First-principles data

Task: estimate the PBEsol+SOC result for cubic Co4NbSc (space group #216).
Answer: N(E) within ~0.2 eV of EF 1.300 states/eV per atom

Task: estimate the HISS result for orthorhombic VMoTa2C4 (space group #25).
Answer: N(E) within ~0.2 eV of EF 0.437 states/eV per atom

Task: estimate the GGA-PBEsol result for tetragonal AlZr2Ti (space group #139).
Answer: N(E) within ~0.2 eV of EF 0.981 states/eV per atom, Fermi velocity averaged over the Fermi surface 2.900 10⁵ m/s, arithmetic mean of the Voigt and Reuss shear moduli 55.22 GPa, polycrystalline Young's modulus (Hill) 141.6 GPa, elastic constant C11 157.4 GPa and elastic constant C12 91.61 GPa

Task: estimate the MVS result for tetragonal dititanium carbide (space group #136) (at the lattice parameters of Zr2C).
Answer: N(E) within ~0.2 eV of EF 0.792 states/eV per atom

Task: estimate the HISS result for hexagonal Cd2Al4Ca3 (space group #189) (remark: doubtful).
Answer: N(E) within ~0.2 eV of EF 0.324 states/eV per atom

Task: estimate the r²SCAN result for hexagonal PdTiGe (space group #189).
Answer: N(E) within ~0.2 eV of EF 0.471 states/eV per atom

Task: estimate the r²SCAN result for rhombohedral Sn4Ni2Pd (space group #166) (at 12 GPa).
Answer: N(E) within ~0.2 eV of EF 0.293 states/eV per atom

Q: What does GGA-PBEsol give for orthorhombic ZrHf3CN3 (space group #47)?
A: The N(E) within ~0.2 eV of EF is 0.297 states/eV per atom, the arithmetic mean of the Voigt and Reuss shear moduli is 181.0 GPa, the polycrystalline Young's modulus (Hill) is 444.3 GPa, the VRH Poisson's ratio is 0.227, the vL (polycrystal) is 6.522 km s⁻¹ and the polycrystalline transverse sound velocity is 3.874 km s⁻¹.